crystal & space group & system & lab value & functional & remark & result \\
\hline
Fe$_2$Co$_2$Si & R$\bar{3}$m & - & - & PET-OMat-S (machine-learned potential) & - & lowest ω$_{opt}$(Γ) (< 0 if imaginary) 209.6 1/cm \\
Pb$_2$ZnGe$_2$O$_7$ & P$\bar{4}$2$_1$m & at 6 GPa & - & r2SCAN meta-GGA & - & volumetric strain -6.657 % \\
CrNi$_3$S$_6$ & R$\bar{3}$ & cell parameters taken from CrMn$_3$S$_6$ & - & DFT (PBEsol) & - & magnetization M 0.17 μB/atom \\
La$_2$Rh$_4$NiAs$_3$ & P$\bar{4}$m2 & - & - & HSE06 hybrid DFT & doubtful: it includes the strain energy of another functional's geometry & heat of formation -1.07 eV/atom \\
UNi$_4$Zn & F$\bar{4}$3m & biaxial ε$_∥$ = +2.4%, (001) plane & - & LDA+SOC & - & electronic density of states near the Fermi level (within about 0.2 eV) 1.262 states/eV per atom; energy difference ΔE with respect to the unstrained lattice 10.85 meV atom⁻¹; average in-plane stress (σ$_{xx}$ + σ$_{yy}$)/2 (tensile > 0) 5.455 GPa \\
MgAuAs & P63/mmc & - & - & HSE06 hybrid DFT & - & calculated electronic band gap 0.00 eV \\
Fe$_{10}$InSn & C2/m & - & - & r2SCAN meta-GGA & - & heat of formation 0.07 eV/atom \\
NpNi2Si2 & I4/mmm & - & - & DFT (PBEsol) & - & cell volume per atom 14.4 A^3/atom \\
Sc$_3$Ga & I4/mmm & - & - & rMS-RPBEl & - & cell volume per atom 22.1 A^3/atom \\
HfFe$_4$Al$_8$ & I4/mmm & at 7.5 GPa & - & DFT (PBEsol) & - & magnetization M 0.33 μB/atom \\
GaAl$_5$As$_6$ & Pmm2 & biaxial ε$_∥$ = -1.2%, (001) plane & - & DFT-LDA & - & energy difference ΔE with respect to the unstrained lattice 2.382 meV atom⁻¹; average in-plane stress (σ$_{xx}$ + σ$_{yy}$)/2 (tensile > 0) -1.420 GPa \\
Mn3Co4Ga & P4/mmm & - & - & DFT (PBEsol) & - & heat of formation -0.12 eV/atom \\
In$_8$P$_3$Sb$_5$ & Cm & Cm configuration, 42% heteroatomic pairs & - & DFT (PBEsol) & - & calculated electronic band gap 0.00 eV \\
MnCr$_4$Ir$_4$ & Imm2 & - & - & r2SCAN meta-GGA & not the ground state; doubtful & electronic density of states near the Fermi level (within about 0.2 eV) 0.915 states/eV per atom; spin polarization P close to the Fermi level 24.92 %; largest atomic spin magnetic moment 3.693 Bohr magnetons \\
HfMn$_3$Mg$_8$ & P3m1 & - & - & r2SCAN meta-GGA & - & cell volume per atom 21.0 A^3/atom \\
BaSe & P6$_3$/mmc & - & BaSe (NaCl structure, Fm-3m): smallest direct gap = 3.66 eV (2 K, at X) & HSE06 hybrid DFT & - & calculated minimum direct band gap 2.856 eV; VRH shear modulus G 20.27 GPa; VRH Young's modulus 51.34 GPa; C$_{11}$ 57.91 GPa; C$_{12}$ 26.36 GPa; C$_{13}$ 19.15 GPa \\